Calculated properties

1. (110)-oriented cubic InN surface, d_slab = 10.6 Å: revPBE+D3(BJ) (remark: doubtful: it includes the strain energy of another functional's geometry) surface energy σ 1.7 J/m²